DFT results

formula, case, theory, remark, initial-state part of BE(O 1s) − BE(substrate O 1s) [eV]
(101) face of alpha-cristobalite SiO2 carrying 4.9 hydroxyls per square nanometre as single silanols, "O atom (in Cl2HHfO2; bonded to O and Hf; accepting an H bond from O) of the adsorbed product of the step O-HfCl3* + H2O2 → O-HfCl2(OOH)* + HCl (earlier: HfCl4 binds at O-H and loses Cl as HCl), adsorbed at an areal density of 0.61/nm²", r2SCAN ΔSCF on r2SCAN+rVV10 geometries, "its lab check passed, but had no case like this; the product may have lower forms", 1.53